Simulation summary

compound & symmetry & system & method & remark & result \\
\hline
indium monophosphide & - & O_P defect, charge state +1, free-carrier scattering neglected, defect concentration 1 × 10²⁰ cm⁻³ & r²SCAN + T-matrix and Boltzmann transport & this method missed its lab check on dopants that give free carriers; the defect's scattering is probably a little low; the change in the bonds probably reaches beyond the atoms calculated & lattice thermal conductivity reduction at room temperature 36 %; increase in thermal resistivity at room temperature 8.6 m K/kW \\
amorphous multicomponent oxide with In, Ga and Zn cations in a mole ratio of 1:3:6 & - & O atom (bonded to 1 In, 1 Ga and 1 Zn; to 1 Ga and 2 Zn without the defect; 3.73 Å from the defect) at an O vacancy (charge +2; the missing O was bonded to 1 Ga and 3 Zn; nearest metals Zn at 2.0 Å, Zn at 2.5 Å, Zn at 2.7 Å, Ga at 2.8 Å and Ga at 3.1 Å) & HSE06 on r²SCAN geometries & such values missed their lab check; a learned potential made the glass; includes a lasting rearrangement of the glass & C_Q(¹⁷O) 4.23 MHz \\
La_Ti in the TiN(001)/m-HfO2(010)/TiN(001) stack with 3.7 excess O per nm² & - & interface 1, electrode-side interfacial plane, coordination 5 N + 1 O, 9.4×10^13 cm^-2 & DFT (PBEsol) & one site in one model; not checked against measurements & formation energy at the electrode Fermi level, referenced to dhcp La and hcp Ti 1.60 eV \\
cubic Laves phase Al2Lu & Fd-3m & (001) top surface, current along [110], single crystal with fully diffuse surfaces & r²SCAN + a Boltzmann size-effect model & not checked against measurements; its bulk resistivity comes from a calculation that missed its lab check & 295 K resistivity of a 5 nm-thick film 33.0 μΩ-cm; 295 K resistivity of a 10 nm-thick film 27.0 μΩ-cm; 295 K resistivity of a 20 nm-thick film 23.7 μΩ-cm \\
substitutional zinc impurity on a host site 2.3 Å below the stepped (10-15) face of ruthenium & - & - & rev-vdW-DF2 & - & signed vertical distance of Zn above the clean slab's top atoms -2.37 Å; Zn offset from the lattice site 0.09 Å; nearest-neighbor Zn–Ru distance 2.59 Å; Bader net atomic charge Q(Zn) 0.33 e; maximum atomic displacement d_max in the host 0.08 Å \\
α-quartz SiO2(0001) with 9.7 geminal silanols per nm², after replacing 3.5 OH per nm² by F & - & reaction OH(surface) + 1/2 F2(g) → F(surface) + 1/2 O2(g) + 1/2 H2(g), 1.44 nm² cell & RPBE//r²SCAN+rVV10 & not checked against measurements & average ΔE of reaction over the coverage range from zero to the present coverage -0.62 eV \\
wurtzite GaN & P63mc & interstitial Ir, net spin 0 μB at charge +3 and 1 μB at charge +2, in a metastable form at charge +2 & DFT (r2SCAN) & one charge is never the lowest (negative U); the carrier changes its orbital on the way; from an extrapolated curve; such barriers missed their lab check, and real ones can be far lower & classical electron trapping barrier from configuration-coordinate potential energy curves, defect charge +3 before capture 0.03 eV \\
isolated neutral Au–Bi atom pair & - & most stable electronic state found, plus sign indicates excess positive charge on the Bi side & scalar-relativistic r²SCAN & - & μ at 1.6 Å separation 0.03 D; μ at 1.8 Å separation -0.28 D; μ at 2 Å separation -0.34 D; μ at 2.2 Å separation -0.19 D; μ at 2.4 Å separation 0.10 D \\
Rh(111) (clean surface) & - & Cl atom (in CH3AlCl; bonded to Al, and to Rh of the surface) of reacted AlMe2Cl (split into CH3AlCl (on Rh) and CH3 (on Rh)), adsorbate coverage of 1.01 per nm² & RPBE ΔSCF on r²SCAN+rVV10 geometries & its lab check passed, but had no case like this; other products may be lower & Fermi-referenced Cl 2p3/2 XPS binding energy calibrated to a single measured peak 198.54 eV \\
the reaction C2H6* → 2 CH3* on Si-terminated TiSi(210) (axes b < c < a) & - & - & r²SCAN+rVV10//rev-vdW-DF2 & the same calculation in rev-vdW-DF2 missed its lab check & reaction barrier measured from the adsorbed reactant 2.61 eV; saddle-point energy with respect to the gaseous reactant 2.20 eV \\
tricarbonyl(1,3-cyclohexadiene)ruthenium adsorbed on diamond(100)-(2×1), with one H on each dimer atom & - & coverage 0.99 per nm², intact & r²SCAN+rVV10 & - & deformation energy of the substrate 0.00 eV; adsorbate distortion energy 0.00 eV; interaction energy of the deformed adsorbate and surface -0.52 eV; non-local van der Waals contribution to the adsorption energy -0.44 eV \\
adsorbed SiBr on Si-terminated tetragonal WSi2(112) & - & - & r²SCAN+rVV10//rev-vdW-DF2 & the same calculation in rev-vdW-DF2 missed its lab check & reaction energy to form it from the gases SiH4, HBr and H2 -1.24 eV \\
nitrogen-doped polar orthorhombic ZrO2 (space group Pca2_1), N on 6.25% of anion sites, compensating V_O on 3.12% of O sites & - & unstrained Zr32O58N4 supercell & HSE06 on r²SCAN+rVV10 geometries & not checked against measurements; the polar phase is strongly distorted; a more distorted form of the stress-free polar phase is lower & computed E_g (counting any defect levels) 4.48 eV \\
RhAl & Pm-3m & free-standing 3.01 nm thick (111) film, 35 atomic layers, both faces Al-terminated, 300 K, current along [1-21] & RPBE on rescaled r²SCAN geometries & not checked against measurements & ballistic conductance normalised to width 14.7 G₀/nm; G_ballistic/A 0.374 ×10¹⁵ S/m²; Sharvin conductance per unit area relative to the bulk value 0.861; CRTA conductivity divided by the bulk value at identical τ 0.675 \\
thiophene adsorbed on 4H-SiC(0001), with one OH on each top Si atom & - & intact molecule, surface coverage 1.02 nm^-2 & r²SCAN+rVV10 & not checked against measurements; an idealized termination & E_ads (negative for stable adsorption) -0.42 eV \\
single Cr adatom on free-standing monolayer h-BN with a six-atom ring vacancy & - & as-landed position, N_sheet = 66 with PBC & r²SCAN+rVV10 & - & HOMO level, with the atom-side vacuum level as zero -5.14 eV; E_LUMO − E_vac (atom side) -3.62 eV \\